{"formula": "bare (111) facet of Cu₂O", "case": "ligand transfer O* + NbF5 → O-NbF4* + F*, which hands F to a top Cu atom (originally bonded to 1 O), periodic surface cell, 1.24 nm² in area", "xc": "r²SCAN+rVV10", "length of the new F-Cu bond in the product [Å]": 1.81, "length of the new Nb-O bond in the product [Å]": 1.79}